Simulation summary

| Formula | Space group | Case | Method | Remark | Result |
|---|---|---|---|---|---|
| monoclinic Ca$_2$V$_2$O$_7$ | C2/m | molybdenum substituting for vanadium (Mo$_{V}$) | r²SCAN with HSE06 band edges | - | (0/+1) CTL above the VBM 3.74 eV; (0/+1) CTL below the CBM 1.04 eV; (-1/0) CTL above the VBM 4.12 eV; (-1/0) CTL below the CBM 0.66 eV |
| Zn(Cr$_x$Fe$_{1-x}$)$_2$O$_4$ (x = 0.25) | Fd$\bar{3}$m | randomly substituted solid solution | r²SCAN+U | - | formation enthalpy -1.84 eV atom⁻¹ |
| cubic Sc$_2$O$_3$ | Ia$\bar{3}$ | oxygen–scandium divacancy (VO–VSc) | DFT-HSE06 | shallow levels aren't counted | most negative stable charge state -3 e |
| monoclinic KZnBH4Cl2 | No. 11 | (10-1)-oriented surface, Cl-terminated, with H and ZnBH2 beneath, from the bulk band edges | DFT-r2SCAN | - | valence band maximum below the vacuum level 8.41 eV |
| monoclinic CoFe$_2$Se$_4$ | C2/m | Al as a dilute alloying solute | DFT-r2SCAN | it replaces Fe | ΔH$_{soln}$ (at solute saturation) 0.47 eV; volume difference relative to the pure host 6.0 Å³ per solute atom |
| tetragonal BaLa$_2$PtO$_5$ (100) surface | P4/mbm | terminated by La over 2 O, from the bulk band edges | DFT-r2SCAN | - | valence band maximum below the vacuum level 3.21 eV |
| monoclinic C$_8$H$_4$F$_3$N | P2$_1$/c | oxygen substituting for fluorine (OF), Wyck. 4e, frac. coords [0.44, 0.51, 0.36] | r²SCAN+rVV10 with HSE06 band edges | - | (0/+1) CTL above the VBM 0.20 eV; (0/+1) CTL below the CBM 4.57 eV; (-1/0) CTL above the VBM 1.85 eV; (-1/0) CTL below the CBM 2.92 eV |
| rock-salt MgO | - | potassium interstitial migration, +1 charge state | DFT-r2SCAN | The lowest form's or the saddle's largest moves, in the smaller cell and then in HSE06, add up to over 0.8 Å, so HSE06's value is less sure; this method missed its lab check | 3D migration barrier 1.23 eV |
| bixbyite In2O3 | Ia-3 | Ga on In's site next to interstitial F | PBE0 | Ga_In–F_i(+2) can rearrange into a lower defect; Ga_In–F_i(+1) can rearrange into a lower defect; Ga_In–F_i(+1) is lower with its parts further apart; Ga_In–F_i can rearrange into a lower defect | (+1/+2) CTL above the VBM 0.63 eV |
| Zn2VN3 | Cmc21 | Al on Zn's site, in equilibrium with the phases into which the crystal would decompose | r²SCAN with HSE06 band edges | further charges may be stable | E$_f$(q = +1, E$_F$ = E$_{VBM}$) -1.49 eV; E$_f$(q = 0, E$_F$ = E$_{VBM}$) 0.81 eV |
| β-Si$_3$N$_4$ | P6$_3$/m | silicon–oxygen complex (Si$_{N}$–O$_{i}$) | PBE0 | Si_N–O_i(+1) can rearrange into a lower defect; the host may rearrange around Si_N–O_i(+1); Si_N–O_i can rearrange into a lower defect | (-1/+1) CTL above the VBM 2.67 eV |
| Zr$_3$Si$_{0.25}$As$_{0.75}$ | P4$_2$/n | randomly substituted solid solution | DFT-r2SCAN | - | mean nearest-neighbor Zr–Si bond distance 2.81 Å; mean nearest-neighbor Zr–As bond distance 2.83 Å |
| monoclinic Ni$_3$Sn$_4$ | C2/m | Ba as a dilute alloying solute | DFT-r2SCAN | it replaces Sn | ΔH$_{soln}$ (at solute saturation) 2.90 eV; volume difference relative to the pure host 18.9 Å³ per solute atom |
| orthorhombic Si$_2$ON$_2$ | Cmc2$_1$ | zirconium substituting for silicon (ZrSi), in the growth regime where the defect forms most readily | r²SCAN with HSE06 band edges | - | E$_f$(q = +1, E$_F$ = E$_{VBM}$) 1.98 eV; E$_f$(q = 0, E$_F$ = E$_{VBM}$) 2.50 eV; E$_f$(q = -1, E$_F$ = E$_{VBM}$) 8.10 eV; E$_f$(q = -2, E$_F$ = E$_{VBM}$) 13.41 eV; E$_f$(q = -3, E$_F$ = E$_{VBM}$) 20.15 eV; E$_f$(q = -4, E$_F$ = E$_{VBM}$) 27.49 eV |
| orthorhombic ordered Hg$_{0.5}$Zn$_{0.5}$Se (110) surface | Pna2$_1$ | terminated by Se over Zn, from the bulk band edges | DFT-HSE06 | - | valence band maximum below the vacuum level 5.96 eV |
| monoclinic C$_{10}$H$_{18}$N$_2$O$_8$Zn | P2$_1$/c | vacant hydrogen site (VH), Wyck. 4e, frac. coords [0.16, 0.24, 0.94] | r²SCAN+rVV10 with HSE06 band edges | - | number of unpaired spins in charge state +1 0.00; number of unpaired spins in charge state 0 1; number of unpaired spins in charge state -1 0.00 |